Simulation summary

Compound & Symmetry & Case & Theory & Remark & Electron affinity [eV] & experimental value \\
\hline
barium copper oxide Ba2Cu2O3 & C2/m & (1 0 0) facet, film thickness 12.9 Å & rVV10 & - & 1.99 & - \\
half-Heusler GdPdBi & - & (1 1 0) facet, film thickness 4.7 Å & r2SCAN & - & 3.26 & - \\
rubidium sodium lead arsenide RbNaPb2As2 & P3m1 & (11-20) facet, film thickness 10.7 Å & MS1 & - & 2.96 & - \\
Sc2O2ClBr & Pmm2 & sheet, 3 layers & HISS & doubtful & 3.32 & - \\
HfWO4 & P4/nmm & (100) surface, 3.5 Å film & r2SCAN & doubtful: the cells may differ in a second way, such as a distortion that only some of them made, so their differences needn't come from the stated change & 3.60 & - \\
beta-CsBiS2 & P21/c & (001) surface, 10.8 Å film & r2SCAN+SOC & - & 2.62 & - \\
scandium indium zinc selenide ScInZnSe3 & P2_1/m & (0 0 1) facet, film thickness 9.7 Å & N12 & - & 3.62 & - \\
Re2SSe3 & P-1 & ultrathin sheet, 3 ML & rVV10 & - & 4.28 & - \\
RhTeBr & P3m1 & ultrathin sheet, 3 ML & HSE06+D3(BJ) & doubtful & 3.78 & - \\
lead hafnate & C2/m & (1 1 0) facet, film thickness 14.9 Å & BEEF-vdW & - & 2.54 & - \\
barium tin telluride Ba2SnTe3 & C2/c & (0 0 1) facet, film thickness 13.6 Å & HISS & - & 2.05 & - \\
NdTeCl & P4/nmm & (0 0 1) facet, film thickness 8.0 Å & HSE06 & - & 4.62 & - \\
GaB2As2Sb & Imm2 & (1 0 0) facet, film thickness 3.5 Å & mBEEF & - & 3.88 & - \\
potassium copper vanadium selenide K2CuVSe4 & Fddd & (1 0 0) facet, film thickness 5.5 Å & LDA & - & 3.97 & - \\
lanthanum lead iodide La2PbI2 & P-3m1 & ultrathin sheet, 1L & r2SCAN+D3(BJ) & - & 4.00 & - \\
full-Heusler potassium cesium antimonide & - & (1 1 0) facet, film thickness 6.0 Å & HSE06 & - & 1.61 & CsK2Sb (cubic, Fm-3m): electron affinity 1.1 eV (p-type photocathode) \\